Computed values

[DFT-r2SCAN] V-Pd-Cu compound VPd4Cu3 [Pmma], neutral antisite vanadium on the palladium sublattice (site 1 of 2), supercell size: 32 atoms: mean outward shift of the defect site's first shell of neighbours = -0.010 Å, largest shift of a host atom = 0.065 Å
[DFT-PBEsol] As3Cd2Ge2P [C2]: formation energy = -0.07 eV/atom
[MACE-MPA-0 (machine-learned potential)] Mg-Hf-Ag compound Mg4HfAg5 [P4/mmm], (101) face, film thickness 6.3 Å: surface energy = 1.06 J/m2
[DFT-PBEsol] Sc-Hf-Zn compound Sc3HfZn4 [P4/mmm], neutral vacancy on the scandium sublattice (V_Sc) (site 1 of 2), supercell size: 32 atoms: density of states within about 0.4 eV of the Fermi level = 0.845 states/eV per atom
[DFT-r2SCAN] SrRu2Ge2 (strontium ruthenium germanide) [I4/mmm], (101) face, film thickness 4.0 Å: calculated band gap = 0.00 eV
[r2SCAN+D4] CuO8P2Zn2 [P-1], neutral vacancy on the zinc sublattice (V_Zn), supercell size: 26 atoms: calculated widest gap near the Fermi level = 3.784 eV, calculated gap between filled and empty levels = 0.654 eV
[DFT-PBEsol] KNaHg2Br6 (potassium sodium mercury bromide) [R-3], (11-20) face, film thickness 3.6 Å: surface energy = 0.09 J/m2
[DFT-r2SCAN] Hg2S4Si [I-4], neutral antisite sulfur on the mercury sublattice (S_Hg) (site 2 of 2), 35-atom supercell, elemental reference states (remark: doubtful: it includes the strain energy of another functional's geometry): formation energy = 1.97 eV
[DFT-PBEsol] IrMoO5 (iridium molybdenum oxide) [Amm2], substitutional aluminum on the iridium site (Al_Ir), 1 out of 4: substitution energy = -5.35 eV
[DFT-r2SCAN] K4NaAt5 [R-3m]: hole mass (harmonic mean over directions) = 0.980 m_e
[PBEsol+DMFT] Ba2HfMoO6 (barium hafnium molybdenum oxide) [Fm-3m], neutral vacancy on the hafnium sublattice (V_Hf), supercell size: 40 atoms: largest lasting moment of a d shell in the paramagnet = 0.933 μB, largest instantaneous moment of a d shell = 1.741 μB
[DFT-r2SCAN] C4HfSiTi6 [P-6m2]: lattice constant a = 3.073 Å, lattice constant c = 18.82 Å
[DFT-r2SCAN] CCdFKO3 [P-6c2], substitutional barium on the potassium site (Ba_K), 1 out of 6: substitution energy = -0.90 eV
[DFT-r2SCAN] PdNi5Te3Se5 [Cm]: mean distance from Se to its 4 nearest neighbours = 2.416 Å, mean distance from Te to its 4 nearest neighbours = 2.544 Å
[CAM-B3LYP] Ca2Bi2O7 (calcium bismuth oxide) [Imma], substitutional germanium on the bismuth site (Ge_Bi) (site 2 of 2), 1 out of 8 (remark: doubtful): calculated widest gap near the Fermi level = 3.251 eV
[DFT-r2SCAN] MgNiSi3 (magnesium nickel silicide) [C2/m], substitutional cobalt on the nickel site (Co_Ni), 1 out of 10: density of states within about 0.4 eV of the Fermi level = 0.240 states/eV per atom
[DFT-PBEsol] La2PtAs2 (lanthanum platinum arsenide) [P63/mmc]: bulk modulus = 95 GPa
[GFN1-xTB (tight binding)] B2AsP [Pmc21]: volume = 12.5 Å³/atom
[OFR2] Ta2Rh3 [Fdd2]: density of states within about 0.2 eV of the Fermi level = 0.681 states/eV per atom
[HSEsol] Ga2AlSb3 (gallium aluminum antimonide) [Cmc21], (100) face, film thickness 6.5 Å: electron affinity = 4.27 eV
[r2SCAN+SOC] ZrAuCu [P-6m2] (remark: doubtful: it includes the strain energy of another functional's geometry): formation energy = -0.43 eV/atom
[DFT-PBEsol] SrMnCr2O8 (strontium manganese chromium oxide) [P-3], substitutional molybdenum on the chromium site (Mo_Cr), 1 out of 6 (remark: not the ground state): substitution energy = -0.62 eV
[DFT-PBEsol] Nb-Co compound Nb5Co [Cmmm], (100) face, film thickness 9.1 Å: work function = 4.49 eV
[DFT-HSE06] Pd3Se (palladium selenide) [I-4], (100) face, film thickness 12.6 Å: calculated band gap = 0.00 eV